DFT results

* CrSeO₄ [C2/c, monoclinic]: SevenNet-l3i5 (machine-learned potential) arithmetic mean of the Voigt and Reuss shear moduli 12.52 GPa, E_Hill 28.97 GPa
* ceria (cerium(IV) oxide), -2% biaxial strain in the (111) plane: DFT-PBEsol a-axis lattice constant 5.369 Å, density 7.396 g cm⁻³, nearest-neighbor distance averaged over all atoms 2.305 Å, minimum first-shell distance around Ce 2.305 Å, longest Ce bond length in the first coordination shell 2.383 Å, out-of-plane strain normal to (111) 2.338 %; vs experimental value: unstrained CeO2 (CaF2 type, Fm-3m): a = 5.395 Å; unstrained CeO2 (Fm-3m): density 7.132 g/cm³ (296 K)
* TaBiBa₂O₆ [P4/mmm, tetragonal], at 8 GPa: DFT-PBE dilatation ΔV/V -5.752 %
* NiCeLaO₄ [I4mm, tetragonal], +3% biaxial strain in the (001) plane: PET-OMat-S (machine-learned potential) (remark: doubtful: it relaxed to a cell whose proportions differ from the given one's by over 8%) volume per atom 14.1 Å^3/atom
* tetrataenite (FeNi), -0.5% biaxial strain in the (001) plane: DFT-PBE minimum optical phonon frequency ω_min at the Γ point (imaginary modes negative) 203.2 cm⁻¹
* alpha-beryllium dichloride, -1% biaxial strain in the (100) plane: GLLB-SC effective mass of electrons 0.66 mₑ
* LiInO [P4/mmm, tetragonal], +1.5% biaxial strain in the (001) plane: DFT-PBE minimum optical phonon frequency ω_min at the Γ point (imaginary modes negative) 58.07 cm⁻¹
* Ge₂P₂Te, free-standing 2D crystal: MACE-MPA-0 (machine-learned potential) (remark: without LO-TO splitting) highest Γ-point phonon frequency 325 cm⁻¹
* ordered Hf₀.₅Zr₀.₅SiO₄ [I4̄, tetragonal]: hybrid DFT (HSE06) calculated bandgap energy 6.05 eV
* AgNb [P4/mmm, tetragonal]: DFT-PBE D(E) averaged from about 0.2 eV below to about 0.2 eV above EF 0.931 states/eV per atom, mean Fermi velocity ⟨vF⟩ 5.487 10⁵ m/s
* siderite (FeCO3) [R-3c]: DFT-PBEsol D(E) averaged from about 0.2 eV below to about 0.2 eV above EF 0.924 states/eV per atom, spin polarization near EF -100 %, maximum site-projected spin moment 3.392 Bohr magnetons; vs experimental value: ordered moment 5 μB (calcite type, for Fe, neutron diffraction)
* rock-salt potassium fluoride, +0.8% biaxial strain in the (001) plane: MACE-MPA-0 (machine-learned potential) strain-induced change in total energy 0.542 meV atom⁻¹, mean in-plane stress σ∥ (positive = tensile) 0.535 GPa